Simulation summary

amorphous Ga-Zn oxide (Ga:Zn = 1:1), O atom (bonded to 2 Ga and 1 Zn; 2.76 Å from the defect) at interstitial H (charge -1; as a hydroxyl; nearest metals Ga at 2.3 Å, Zn at 2.5 Å, Zn at 2.8 Å, Zn at 2.9 Å and Zn at 3.0 Å) | r2SCAN (remark: such values missed their lab check; a learned potential made the glass; metals trap two of the electrons, and in HSE06 such forms are almost never as stable as charge +1; includes a lasting rearrangement of the glass) | ¹⁷O quadrupolar coupling constant C_Q: 4.74 MHz | EFG tensor asymmetry: 0.74